ωB97M-V//ωB97X-D3(BJ) run on breakup of free AlCl2(NH3)⁻ (a cluster of weakly interacting fragments) into the AlCl2⁻ anion and neutral NH3 (remark: not checked against measurements) finished: energy of dissociation at 0 K = 0.25 eV
r²SCAN+rVV10 run on glassy Si2N2O, one Kr atom, at one cell's bottleneck, in a ring of 6 Si, 5 N and 1 O atoms, centred 1.72 Å from the nearest atom of the undisturbed glass, closest contact Kr to Si 2.35 Å, at the transition state (remark: a learned potential made the glass; bonds of the glass change) finished: maximum guest harmonic frequency in the frozen-host approximation = 270 1/cm, 2nd highest harmonic eigenfrequency of the guest with the glass immobilised = 210 1/cm
r²SCAN+rVV10 run on tetragonal (P42/nmc) Hf0.5Zr0.5O2 with B on 6.25% of the cation sites and compensating vacancies on 1.56% of the O sites, stress-free, one quasi-random Hf15Zr15B2O63 cell (remark: not checked against measurements; the tetragonal cell is distorted, and is tetragonal only on average) finished: direction-averaged optical permittivity = 4.77
B3LYP-D4/C-PCM run on second transition state in the aqueous cleavage of the Si-N bond of Si(NH2)2F-NHSiH3 (a cluster model of silicon nitride) by water, 1 further explicit water, in pure water, associative path; at this point: H transfer finished: interatomic distance r(Si-N) for the bond to the departing group = 1.924 Å, absolute value of the imaginary frequency = 359 1/cm
HSE run on Be/Zr co-substituted wurtzite GaN with cation-site fractions of 8.33% Be and 8.33% Zr, 0 GPa, Ga40Be4Zr4N48 quasirandom supercell, single configuration (remark: not checked against measurements) finished: thickness-mode electromechanical coupling coefficient kt² = 2.7 %
transition-state theory on optB88-vdW//r²SCAN+rVV10 run on clean TiN(100) surface, reaction Hthd → thd* + H* (by O-H scission, with the H going to the surface's N; Hthd = 2,2,6,6-tetramethyl-3,5-heptanedione (enol)), 1.78 nm² supercell, gas pressure 10 Pa (remark: r2SCAN+rVV10 missed its lab check on sticking probabilities; a structure isn't fully relaxed; the path was followed in a higher electronic state; the product can fall back, so it assumes a further step that takes 1 s) finished: log10(r_net / s⁻¹) per site at 150 °C, competing reactions neglected = -1.5, log10(r_net / s⁻¹) per site at 250 °C, competing reactions neglected = -1.0, log10(r_net / s⁻¹) per site at 350 °C, competing reactions neglected = -0.6, log10(r_net / s⁻¹) per site at 450 °C, competing reactions neglected = -1.0
rev-vdW-DF2 run on BBB adsorbed on Ni/Si-terminated NiSi(111) (remark: the surface itself rearranges) finished: shortest B–Si bond length between adsorbate and surface = 1.99 Å, shortest B–Ni bond length between adsorbate and surface = 2.00 Å, longest boron-boron bond length in the adsorbate = 1.66 Å
r²SCAN+rVV10 run on Be/Si co-substituted wurtzite AlN with cation-site fractions of 4.17% Be and 4.17% Si, 0 GPa, Al44Be2Si2N48 quasirandom supercell, single configuration (remark: this method missed its lab check) finished: thickness-mode electromechanical coupling coefficient kt² = 6.3 %
ωB97M-V//ωB97X-D3(BJ) run on reaction In(CH3)3(g) + SiHCl3(g) → In(SiCl3)(CH3)2(g) + CH4(g) (remark: not checked against measurements) finished: H(TS) − H(separated reactants) at 298 K on the singlet (S = 0) surface = 136.0 kJ mol⁻¹
r²SCAN run on Ca/Si co-substituted wurtzite AlN with cation-site fractions of 25% Ca and 25% Si, 0 GPa, Al24Ca12Si12N48 quasirandom supercell, single configuration finished: longitudinal sound velocity v33^D = 8.96 km/s
PBEsol on HSE06+D3(BJ) geometries run on a-Al2O3/1L-WSe2 heterostructure, model's 9 O atoms bonded to two Al in the amorphous Al2O3 in a stack (remark: atoms' shifts narrowly missed their lab check; one small model of the interface) finished: mean initial-state O 1s binding energy shift relative to the average in the amorphous Al2O3 interior = -1.03 eV, lowest initial-state contribution to the oxygen 1s chemical shift from the mean peak position inside the amorphous Al2O3 = -1.56 eV, highest initial-state contribution to the oxygen 1s binding-energy shift relative to the mean line inside the a-Al2O3 = -0.24 eV
optB88-vdW//r²SCAN+rVV10 run on bare (0001) face of ruthenium, reaction HfCl4 → HfCl3* + Cl* at a full inhibitor layer of butanal (bound by butanal → C4H7O* + ½ H2; 3.8 per nm²), less one molecule per cell,, in-plane cell area 1.57 nm² (remark: not checked against measurements; the inhibitors move aside, over an unknown barrier) finished: reaction energy from the separated reactants to the adsorbed products = -2.52 eV
r²SCAN+rVV10 run on wurtzite GaN with Yb on 8.33% of the cation sites, stress-free, one quasi-random Ga44Yb4N48 cell, single domain (remark: not checked against measurements) finished: stiffness matrix element C11 = 328 GPa, stiffness matrix element C12 = 137 GPa, stiffness matrix element C13 = 110 GPa, stiffness matrix element C33 = 338 GPa, stiffness matrix element C44 = 88 GPa
ωB97X-D3(BJ) run on gaseous AlMeI⁻, singlet, anion of: iodo(methyl)aluminium finished: Al partial atomic charge (Hirshfeld) = -0.15 e, charge on the methyl ligand from Hirshfeld population analysis = -0.38 e, I partial atomic charge (Hirshfeld) = -0.47 e
rev-vdW-DF2//r²SCAN+rVV10 run on H-covered Cu(100) at a coverage of 3.9 H atoms/nm², starting from the clean surface, removal of one surface atom as Cu(g), 1.01 nm² slab cell (remark: not checked against measurements; an upper bound) finished: ΔE_removal at the most favorable site found, with any ligands drawn from the surface = 3.79 eV
HSE06 on r²SCAN geometries run on amorphous In-Zn mixed oxide with a molar In-to-Zn ratio of 1:1, In atom (bonded to 5 O; to 4 O without the defect; 2.72 Å from the defect) at interstitial H (charge -1; as a hydroxyl; nearest metals In at 2.7 Å, In at 2.7 Å, In at 2.9 Å, In at 3.1 Å and Zn at 3.1 Å) (remark: such values missed their lab check, which had only other elements; a learned potential made the glass; it may ionize in a larger cell; metals trap two of the electrons, and in HSE06 such forms are almost never as stable as charge +1; includes a lasting rearrangement of the glass) finished: nuclear quadrupole interaction constant C_Q(¹¹⁵In) = -200 MHz
r²SCAN run on amorphous In-Ga-Zn oxide (In:Ga:Zn = 5:1:6), O atom (bonded to 2 In and 1 Ga at 1.81 to 2.23 Å), defect-free, quenched sample 2 (remark: such values missed their lab check; a learned potential made the glass) finished: ¹⁷O C_Q = 4.53 MHz, quadrupole asymmetry parameter η = 0.79
a mean-field microkinetic model on RPBE//rev-vdW-DF2 (worse than guessing on published processes) run on Mo growth on Mo(110) by thermal ALD with Mo(C5H5)(CO)2(NO) as the precursor and O2 followed by CH3OH as co-reactants, doses: 10 Pa for 2 s then 100 Pa for 10 s then 100 Pa for 10 s, with 5 s purges (remark: this model missed its lab check; the model has no sink for the precursor's carbon, so any that stays limits growth; saturation is unsure, as dense layers rebuild the surface; self-limited growth, with solid Mo4O11 favoured) finished: net Mo growth per cycle at 300 °C = 0.18 atoms/nm²
r²SCAN run on Sc-doped zinc-blende AlN (16.7% of cations replaced), 0 GPa, Al40Sc8N48 quasirandom supercell, single configuration (remark: the same calculation in HSE06 missed its lab check) finished: theoretical VBM–CBM gap (counting any defect levels) = 3.6 eV
r²SCAN run on cubic SrTiO3 (space group Pm-3m), interstitial As finished: closest arsenic–oxygen distance, charge state +5 = 1.68 Å, closest arsenic–oxygen distance, charge state +3 = 1.89 Å, closest arsenic–oxygen distance, charge state -1 = 1.86 Å
r²SCAN+rVV10 run on ferroelectric orthorhombic (Pca2_1) Hf0.5Zr0.5O2(111) sandwiched between short-circuited Cu(111) electrodes, film thickness 6 cation planes, ordered cation arrangement, misfit strain taken up by fcc Cu, sharp interfaces, no domain walls, P measured from cubic fluorite and directed away from the interface at plane 1 (remark: not checked against measurements; the electrode is strained by up to 5.7%) finished: DOS at the Fermi level in cation layer 1 = 0.032 per eV per cation, DOS at the Fermi level in cation layer 2 = 0.0018 per eV per cation, DOS at the Fermi level in cation layer 3 = 0.00011 per eV per cation, DOS at the Fermi level in cation layer 4 = 0.00026 per eV per cation, DOS at the Fermi level in cation layer 5 = 0.0042 per eV per cation, DOS at the Fermi level in cation layer 6 = 0.086 per eV per cation
harmonic transition-state theory on r²SCAN+rVV10//rev-vdW-DF2 run on elementary step SiI2OH* + * → SiI2* + OH* on tetragonal MoSi2(112) with Si termination (remark: the same calculation in rev-vdW-DF2 missed its lab check on barriers; the saddle is mainly another motion than the bond's breaking) finished: log10(kf/s⁻¹) at 200 °C = 10.5, log10(kf/s⁻¹) at 300 °C = 10.8, log10(kf/s⁻¹) at 400 °C = 11.1
RPBE//r²SCAN+rVV10 run on bare (111) face of platinum, reaction Mo(NMe2)4 → C8H23MoN4* + H* (by C-H scission; Mo(NMe2)4 = tetrakis(dimethylamido)molybdenum), in-plane cell area 1.07 nm² (remark: r2SCAN+rVV10 missed its lab check on barriers; its electronic state is in doubt) finished: ETS relative to the separated reactants = 0.79 eV
DD-PBE0 run on an O vacancy in amorphous InGaZnO4 of low density (5.53 g/cm³), 168-atom sample no. 6 (remark: a learned potential made the glass; not checked against measurements) finished: macroscopic migration barrier, highest saddle on the easiest long-range path minus deepest-site energy, q = +2 = 1.40 eV